Computed values

Calculations on the (112) surface of WNiSi in Pnma with the study of adsorption in HSE06 (starting from r2SCAN's structures) yield an energy of oxygen adsorption with the Heyd–Scuseria–Ernzerhof (HSE06) functional of -1.366 eV.

Calculations on the (001) surface of Zr3NiGe3 in C2/m with the study of adsorption in HSE06 (starting from r2SCAN's structures) yield an energy of oxygen adsorption with the Heyd–Scuseria–Ernzerhof (HSE06) functional of -1.099 eV.

Calculations on the (001) surface of Ti4TaN4 in I4/m with the study of adsorption in HSE06 (starting from r2SCAN's structures) yield an energy of oxygen adsorption with the Heyd–Scuseria–Ernzerhof (HSE06) functional of -1.824 eV.

Calculations on the Hf3Sc2N4 (31-2) surface in C2/m, monoclinic with the study of adsorption in HSE06 (starting from r2SCAN's structures) yield an energy of oxygen adsorption with the Heyd–Scuseria–Ernzerhof (HSE06) functional of -2.923 eV.

With the study of adsorption in HSE06 (starting from r2SCAN+rVV10's structures), we obtain for the La10S19 (001) surface in P4_2/n, tetragonal an energy of oxygen adsorption with the Heyd–Scuseria–Ernzerhof (HSE06) functional of 1.32 eV, an energy of sulfur adsorption with the Heyd–Scuseria–Ernzerhof (HSE06) functional of 0.30 eV and an E_ads(O) − E_ads(S) (HSE06) of 1.02 eV.

With the study of adsorption in HSE06 (starting from r2SCAN+rVV10's structures), we obtain for the (011) surface of BaAl2Te2Se2 in Cccm an energy of oxygen adsorption with the Heyd–Scuseria–Ernzerhof (HSE06) functional of 0.74 eV, an energy of sulfur adsorption with the Heyd–Scuseria–Ernzerhof (HSE06) functional of 0.05 eV and an E_ads(O) − E_ads(S) (HSE06) of 0.69 eV.

Calculations on the ordered W0.25Mo0.75 (110) surface in Fm-3m, cubic with the study of adsorption in HSE06 (starting from r2SCAN's structures) yield an energy of oxygen adsorption with the Heyd–Scuseria–Ernzerhof (HSE06) functional of -1.797 eV.

With the study of adsorption in HSE06 (starting from r2SCAN's structures), we obtain for the (31-1) surface of Y2Hf2N3 in C2/m an energy of oxygen adsorption with the Heyd–Scuseria–Ernzerhof (HSE06) functional of -2.693 eV.

Calculations on the Be2MgSe3 (010) surface in Cc, monoclinic with the study of adsorption in HSE06 (starting from r2SCAN+rVV10's structures) yield an energy of oxygen adsorption with the Heyd–Scuseria–Ernzerhof (HSE06) functional of 1.32 eV, an energy of sulfur adsorption with the Heyd–Scuseria–Ernzerhof (HSE06) functional of 0.57 eV and an E_ads(O) − E_ads(S) (HSE06) of 0.75 eV.

With the study of adsorption in HSE06 (starting from r2SCAN's structures), we obtain for the CuNiTi (110) surface in I4mm, tetragonal an energy of oxygen adsorption with the Heyd–Scuseria–Ernzerhof (HSE06) functional of -0.92 eV, an energy of nitrogen adsorption with the Heyd–Scuseria–Ernzerhof (HSE06) functional of -1.13 eV and an E_ads(N) − E_ads(O) (HSE06) of -0.21 eV.

With the study of adsorption in HSE06 (starting from r2SCAN+rVV10's structures), we obtain for the (001) surface of La5AuTe4 in I4/mmm an energy of oxygen adsorption with the Heyd–Scuseria–Ernzerhof (HSE06) functional of -1.12 eV, an energy of sulfur adsorption with the Heyd–Scuseria–Ernzerhof (HSE06) functional of -1.38 eV and an E_ads(O) − E_ads(S) (HSE06) of 0.258 eV.

With the study of adsorption in HSE06 (starting from r2SCAN's structures), we obtain for the (10-14) surface of Sc2TlP in R-3m an energy of oxygen adsorption with the Heyd–Scuseria–Ernzerhof (HSE06) functional of -1.39 eV, an energy of sulfur adsorption with the Heyd–Scuseria–Ernzerhof (HSE06) functional of -1.91 eV and an E_ads(O) − E_ads(S) (HSE06) of 0.52 eV.

Calculations on the CdCa2N2 (110) surface in I4/mmm, tetragonal with the study of adsorption in HSE06 (starting from r2SCAN's structures) yield an energy of oxygen adsorption with the Heyd–Scuseria–Ernzerhof (HSE06) functional of 1.261 eV.

With the study of adsorption in HSE06 (starting from r2SCAN+rVV10's structures), we obtain for the SnBeCu2Te4 (112) surface in I-42m, tetragonal (remark: on one of two sides that nearly tie) an energy of oxygen adsorption with the Heyd–Scuseria–Ernzerhof (HSE06) functional of 0.86 eV and an E_ads(O) − E_ads(S) (HSE06) of 0.473 eV.

With the study of adsorption in HSE06 (starting from r2SCAN's structures), we obtain for the (100) surface of Cd3BeTe4 in P-43m an energy of oxygen adsorption with the Heyd–Scuseria–Ernzerhof (HSE06) functional of 1.18 eV, an energy of sulfur adsorption with the Heyd–Scuseria–Ernzerhof (HSE06) functional of 0.61 eV and an E_ads(O) − E_ads(S) (HSE06) of 0.57 eV.

Calculations on the (11-20) surface of Sc3Rh4Ga in R-3m with the study of adsorption in HSE06 (starting from r2SCAN's structures) yield an energy of oxygen adsorption with the Heyd–Scuseria–Ernzerhof (HSE06) functional of -1.751 eV.